Simulation summary

With PBE, we obtain for the (10-10) surface of ZrN in P63/mmc (11.0 Å film) a density of states within about 0.2 eV of the Fermi level of 0.367 states/eV per atom.